An O atom (bonded to 2 In and 1 Ga; 3.19 Å from the defect) at an O vacancy (charge +2; the missing O was bonded to 2 In, 1 Ga and 1 Zn; nearest metals In at 2.3 Å, Zn at 2.5 Å, In at 3.0 Å, Ga at 3.3 Å and Ga at 3.4 Å) in amorphous InGaZnO₄ quenched at 270 K/ps was studied in r²SCAN (remark: such values missed their lab check; a learned potential made the glass; includes a lasting rearrangement of the glass), where its ¹⁷O quadrupole coupling constant (C_Q) equals 5.95 MHz and its quadrupolar asymmetry equals 0.31.